At the LDA on r²SCAN+rVV10 geometries level, an isolated slab with 6 metal-atom layers built from bulk P42/nmc HfO2 in the (101) orientation (indexed on a 3.6 × 3.6 × 5.2 Å cell, bare, doped with 1 Ti for Hf per 45 Å² cell, dopants in the second cation layer) (remark: the same calculation in r2SCAN+rVV10 missed its lab check; the doped film is only metastable) shows a segregation energy from the film's middle (negative if favorable) of -0.093 eV per Ti.
At the one-shot HSE06 on r²SCAN+rVV10 orbitals and geometries level, an isolated slab with 6 metal-atom layers built from bulk P42/nmc ZrO2 in the (101) orientation (indexed on a 3.6 × 3.6 × 5.2 Å cell, bare, doped with 1 Ti for Zr per 45 Å² cell, dopants in the outermost cation layer) (remark: the same calculation in r2SCAN+rVV10 missed its lab check) shows a segregation energy from the film's middle (negative if favorable) of -0.132 eV per Ti.